DFT results

Compound, System, Functional, Remark, Polar displacement of the cations relative to the anions in the film's middle (in-plane magnitude) [Å], Polar displacement of the cations relative to the anions in the film's middle (out-of-plane magnitude) [Å]
"m-HfO2 (010) slab in vacuum (P21/c, 6 cation layers)", "biaxial strain ε = -1.5%, bare surfaces", r2SCAN+rVV10, not checked against measurements, 0.036, 0.000
antipolar Pbca ZrO2 (011) slab in vacuum (5 cation layers), "bare slab, Miller indices for a 10.1 × 5.3 × 5.1 Å cell", r2SCAN+rVV10, not checked against measurements, 0.042, 0.000